Simulation summary

YRhGe(101) surface [Pnma] by r²SCAN → γ_surf 1.20 J/m^2
ZnAl₂GeN₄(210) surface [Pmn2₁] by r²SCAN → γ_surf 2.14 J/m^2
Na4Ti5O12 [P-3], (11-22) surface by r2SCAN+rVV10 → γ_surf 1.11 J/m^2
NaLaPb₂(211) surface [P4/mmm] by DFT-LDA → γ_surf 0.74 J/m^2